transition-state theory on HSE06-D3(BJ)//r2SCAN+rVV10 run on OH-terminated amorphous HfO₂ (6.7 OH nm⁻²), reaction C6H9* + H2O → BuCCH + OH* at a full inhibitor layer of 1-hexyne (bound by BuCCH + OH* → C6H9* + H2O; 5.0 per nm²), 1.19 nm² cell, gas at 10 Pa (remark: r2SCAN+rVV10 missed its lab check on layers' densities and losses; one patch of a glass that a learned potential made; other bonds change too; the loss may only thin the layer; the reference surface relaxed to a lower form) finished: log10(net TOF / s⁻¹) at 150 °C, without competing reactions = 1.6, log10(net TOF / s⁻¹) at 250 °C, without competing reactions = 1.5, log10(net TOF / s⁻¹) at 350 °C, without competing reactions = 1.4, log10(net TOF / s⁻¹) at 450 °C, without competing reactions = 1.4
rev-vdW-DF2//r2SCAN+rVV10 run on bare Ru(0001) surface, reaction CCTBA → Co2(CO)5(C6H10)* + CO* (CCTBA = dicobalt hexacarbonyl tert-butylacetylene) at a full inhibitor layer of butanethiol (bound by BuSH → C4H9S* + ½ H2; 5.7 per nm²), less one molecule per cell,, 1.57 nm² cell (remark: not checked against measurements; a spectator ligand has slipped on or left its metal; other bonds change too) finished: reaction energy from the separated reactants to the adsorbed products = 1.13 eV
transition-state theory on rev-vdW-DF2//r2SCAN+rVV10 run on OH-terminated amorphous SiO₂ (4.1 OH nm⁻²), bis(ethylcyclopentadienyl)ruthenium adsorbed on a full inhibitor layer of phenylphosphonic acid (bound by PhPO3H2 + OH* → PC6H6O3* + H2O; 3.4 per nm²), less one molecule per cell,, 1.45 nm² cell, gas at 10 Pa (remark: not checked against measurements; one patch of a glass that a learned potential made; the slab has a lower form; with estimated vibrations) finished: log10 of the equilibrium fractional coverage by the intact molecule at 250 °C, ignoring reactions = -9.0
transition-state theory on rev-vdW-DF2//r2SCAN+rVV10 run on bare cubic TaN(100), distorted, reaction Ta(NMe2)5 → Ta(NMe2)4* + NMe2* (Ta(NMe2)5 = pentakis(dimethylamido)tantalum), 1.54 nm² cell, gas at 10 Pa (remark: this method missed its lab check on sticking probabilities; a higher saddle may lie on the way; a structure isn't fully relaxed; its electronic state is in doubt; the adsorbed molecule has a nearly broken bond; the ideal slab's distortion is peculiar to this cell; the saddle covers only part of the step; the saddle may be that of another motion) finished: Arrhenius Ea of the reaction from the adsorbed state at 250 °C = 0.11 eV, log10(k/s⁻¹) from the adsorbed state at 250 °C = 11.8
transition-state theory on optB88-vdW//r2SCAN+rVV10 run on bare W(110) surface, reaction WCl5 → WCl4* + Cl* at a full inhibitor layer of aniline (bound by aniline → C6H6N* + ½ H2; 2.7 per nm²), less one molecule per cell,, 1.48 nm² cell, gas at 10 Pa (remark: not checked against measurements; an upper limit; with estimated vibrations) finished: log10(net TOF / s⁻¹) at 250 °C, without competing reactions = 4.1, log10(net TOF / s⁻¹) at 400 °C, without competing reactions = 4.0, log10(net TOF / s⁻¹) at 550 °C, without competing reactions = 4.0
r2SCAN+rVV10 run on bare Cu(111) surface, reaction Co(iPr-amd)2 → C16H33CoN4* + H* (by C-H scission; Co(iPr-amd)2 = bis(N,N'-diisopropylacetamidinato)cobalt), 1.48 nm² cell finished: transition-state Bader charge of the reacting C atom = 0.54 e, transition-state Bader charge of the reacting H atom = -0.24 e
transition-state theory on rev-vdW-DF2//r2SCAN+rVV10 run on amorphous Si3N4 with 4.3 NH2 and 4.3 NH per nm², carrying the product of N-H* + Ru(dmpd)2 → N-Ru(dmpd)* + Hdmpd, reaction Ru(dmpd)* + H2 → RuH(dmpd)* + H* (with that H on an atom that held the fragment), 1.16 nm² cell, gas at 10 Pa (remark: not checked against measurements; its edge-sharing tetrahedra may be unusually reactive; one patch of a glass that a learned potential made; the precursor's own reaction is doubtful; the product can fall back, so it assumes a further step that takes 1 s; the slab has a lower form) finished: log10(net TOF / s⁻¹) at 150 °C, without competing reactions = -10.0, log10(net TOF / s⁻¹) at 250 °C, without competing reactions = -10.1, log10(net TOF / s⁻¹) at 350 °C, without competing reactions = -10.2, log10(net TOF / s⁻¹) at 450 °C, without competing reactions = -10.3
optB88-vdW//r2SCAN+rVV10 run on bare (100) face of TiN, inhibitor layer of octylphosphonic acid (bound by OctPO3H2 → PC8H18O3* + ½ H2), 1.78 nm² cell (remark: r2SCAN+rVV10 missed its lab check on layers' densities and losses; its electronic state is in doubt) finished: incremental reaction energy per molecule from 0 to 0.6 molecules per nm² = -3.60 eV
rev-vdW-DF2//r2SCAN+rVV10 run on a-Al₂O₃/O-Mo(PhEt)(PhEt·H)* with 7.2 OH nm⁻², formed via O-H* + Mo(PhEt)2 → O-Mo(PhEt)(PhEt·H)*, reaction Mo(PhEt)(PhEt·H)* + H2 → Mo(PhEt·H)(H2)* + PhEt, 2.22 nm² cell (remark: not checked against measurements; one patch of a glass that a learned potential made; the slab has a lower form) finished: ΔE, separated reactants → separated products = 2.11 eV
transition-state theory on r2SCAN+rVV10 run on amorphous MoO3 with 4.1 OH per nm² (a model of molybdenum's native oxide), carrying the product of MoOCl4 → MoOCl3* + Cl*, reaction MoOCl3* + H2 → MoHOCl2* + HCl, 1.46 nm² cell, gas at 10 Pa (remark: not checked against measurements; a higher saddle may lie on the way; a lower path may exist; one patch of a glass that a learned potential made; the precursor's own reaction is doubtful) finished: Arrhenius Ea of the reaction from the adsorbed state at 250 °C = 1.31 eV, log10 of the attempt frequency for reaction from the adsorbed state in s⁻¹ at 250 °C = 8.7, log10(k/s⁻¹) from the adsorbed state at 250 °C = -3.9, log10(k_−1/s⁻¹) for the reverse step at 250 °C = 9.4, lg of the reactive collision probability at the surface at 250 °C = -15.8
transition-state theory on rev-vdW-DF2//r2SCAN+rVV10 run on bare Mo(110) surface, reaction Al(iBu)3 → Al(iBu)2* + iBu* (Al(iBu)3 = triisobutylaluminium) at a full inhibitor layer of butanethiol (bound by BuSH → C4H9S* + ½ H2; 5.9 per nm²), less one molecule per cell,, 1.54 nm² cell, gas at 10 Pa (remark: not checked against measurements; a surface atom is drawn up, over an unknown barrier; from a constrained structure, not a true saddle; the final products' energy is unknown; with estimated vibrations) finished: log10(net TOF / s⁻¹) at 150 °C, without competing reactions = -67.8, log10(net TOF / s⁻¹) at 250 °C, without competing reactions = -55.5, log10(net TOF / s⁻¹) at 350 °C, without competing reactions = -47.2
transition-state theory on optB88-vdW//r2SCAN+rVV10 run on bare Rh(111) surface, reaction C5H14NSi* → CH2* + C4H12NSi* at a full inhibitor layer of (dimethylamino)trimethylsilane (bound by SiMe3(NMe2) → SiC5H14N* + ½ H2; 2.0 per nm²), 0.99 nm² cell (remark: r2SCAN+rVV10 missed its lab check on layers' densities and losses; its electronic state is in doubt; r2SCAN+rVV10's magnetism here may be an artefact; with estimated vibrations) finished: Arrhenius activation energy for the forward reaction (250 °C) = 0.28 eV, log10 of the forward rate constant in s⁻¹ at 250 °C = 10.3, log10 of the forward rate per site in s⁻¹ at 250 °C, ignoring the reverse reaction = 10.3